Computed values

r2SCAN run on orthorhombic Zr2ZnN (Cmcm, #63) finished: occupation n_4d per Zr atom = 2.9, Zr 4d-band center vs. EF (occupied states) = -2.61 eV, occupation n_3d per Zn atom = 9.9, Zn 3d-band center vs. EF (occupied states) = -7.23 eV, occupation n_2p per N atom = 4.1, N 2p-band center vs. EF (occupied states) = -5.22 eV
r2SCAN+rVV10 run on AlCl3 (C2/m) finished: me* = 1.10 m0
r2SCAN run on monoclinic Ba2Sr3Sn4 (P2_1/c, #14) finished: occupation n_5p per Ba atom = 6.0, Ba 5p-band center vs. EF (occupied states) = -13.82 eV, occupation n_5s per Sn atom = 1.7, Sn 5s-band center vs. EF (occupied states) = -6.60 eV, occupation n_5p per Sn atom = 3.8, Sn 5p-band center vs. EF (occupied states) = -1.15 eV
r2SCAN+U run on NiMn4O8 (C2/m) finished: conduction-band density-of-states effective mass = 2.7 m0, Nc at 300 K = 1.1e+20 cm⁻³, energy distance to the next-lowest conduction band with the same spin orientation = 0.08 eV, separation between Ec↑ and Ec↓ = 0.76 eV, hole effective mass = 2.2 m0, hole density-of-states effective mass = 2.4 m0
r2SCAN run on orthorhombic Sr2Ir3As4 (Fmmm, #69) finished: Im ε_inter at ħω = 3 eV = 19, Im ε_inter at ħω = 5 eV = 7.9
r2SCAN run on orthorhombic BaRuIn4 (Pmma, #51) finished: mean imaginary dielectric constant ε₂ due to interband transitions at wavelengths of 800 to 2500 nm = 24
HSE06 run on monoclinic BaV(PO4)2 (C2/m, #12) finished: calculated energy band gap = 3.08 eV
r2SCAN run on orthorhombic ordered CoSb0.5As0.5 (Pmmn, #59) finished: heat of formation = -0.10 eV atom⁻¹
HSE06 run on Li2B2S5 (Cmcm) finished: calculated energy band gap = 3.42 eV
r2SCAN run on MgFeIr4Ga2 (P4/mmm) finished: shear modulus = 113 GPa, modulus of elasticity in tension = 292 GPa, Poisson's ratio ν = 0.29, crystal density = 14.8 g cm⁻³, B = 231 GPa, AU = 0.16
r2SCAN run on orthorhombic Ca3Ni2Ge7 (Cmmm, #65) finished: density of states at the Fermi energy = 0.45 per eV per atom
r2SCAN+SOC run on orthorhombic C3H10Cd2N2Se2 (Cmc2_1, #36) finished: valence-band spin splitting = 19 meV, k-linear spin-splitting coefficient of the valence band = 0.30 eV Å, conduction-electron spin splitting = 0.00 meV
r2SCAN run on tetragonal Ti4TaC5 (I4/m, #87) finished: main component Vzz of the EFG tensor at Ti = -0.25 ×10²¹ V/m², Ti-site field-gradient asymmetry parameter = 0.11, magnitude of the Ti quadrupole coupling constant = 1.47 MHz, frequency of the uppermost Ti NQR line = 0.316 MHz, main component Vzz of the EFG tensor at Ta = -1.24 ×10²¹ V/m², Ta-site field-gradient asymmetry parameter = 0.00
r2SCAN run on orthorhombic Fe2NiAl (Immm, #71) finished: plasma energy ħω_p = 5.92 eV, RMS Fermi velocity = 5.53 ×10⁵ m/s, λ × ρ0 = 9.17 ×10⁻¹⁶ Ω m², min. plasma freq. = 5.42 eV, largest principal plasma frequency = 6.26 eV, best-axis ρλ = 7.64 ×10⁻¹⁶ Ω m²
r2SCAN+rVV10 run on CrSbSe3 (Pnma) finished: conduction-band density-of-states effective mass = 1.5 m0, Nc at 300 K = 4.6e+19 cm⁻³, energy distance to the next-lowest conduction band with the same spin orientation = 0.00 eV, separation between Ec↑ and Ec↓ = 0.30 eV, hole effective mass = 0.77 m0, hole density-of-states effective mass = 0.50 m0
r2SCAN+U run on monoclinic Mn(SO4)Cl (C2/c, #15) finished: net magnetic moment μ = 0.00 μ_B/atom
r2SCAN run on trigonal ordered Ba0.5Sr0.5Ga2O4 (P-31m, #162) finished: average Bader volume of Ba = 23.8 Å3, average Bader volume of Sr = 17.5 Å3, average Bader volume of Ga = 8.8 Å3, average Bader volume of O = 15.9 Å3
r2SCAN+rVV10 run on monoclinic Ba5Sb8S17 (C2/c, #15) finished: occupation n_5p per Ba atom = 6.0, barium 5p band centre (filled states only, valence band top at zero) = -12.14 eV, occupation n_5s per Sb atom = 1.8, antimony 5s band centre (filled states only, valence band top at zero) = -8.13 eV, occupation n_5p per Sb atom = 2.4, occupation n_3p per S atom = 4.9
r2SCAN run on monoclinic Ba2AgAu2 (C2/m, #12) finished: reflectivity (450 nm) = 40 %, reflectivity (550 nm) = 53 %, reflectivity (633 nm) = 56 %, reflectivity (650 nm) = 56 %
r2SCAN run on LaRh4As3 (P4/mmm) finished: density of states at the Fermi energy = 0.46 per eV per atom
r2SCAN+rVV10 run on C15H12CoN6O3 (P-1) finished: effective mass of electrons at an angle of 2° to [1−10] = 7.4 m0
r2SCAN+rVV10 run on monoclinic Tl3Ce2YS6 (C2/m, #12) finished: occupation n_6s per Tl atom = 1.9, thallium 6s band centre (filled states only, valence band top at zero) = -5.35 eV, occupation n_6p per Tl atom = 0.9, occupation n_5d per Ce atom = 1.7, occupation n_4f per Ce atom = 1.2, cerium 4f band centre (filled states only, valence band top at zero) = -0.34 eV
HSE06 run on orthorhombic MnTe5 (Cmmm, #65) finished: calculated energy band gap = 0.00 eV
r2SCAN run on Ba2Rh3PdSn4 (P-4m2) finished: spectral width of the hyperbolic regime = 0.00 eV, mean imaginary dielectric constant ε₂ due to interband transitions at wavelengths of 800 to 2500 nm = 36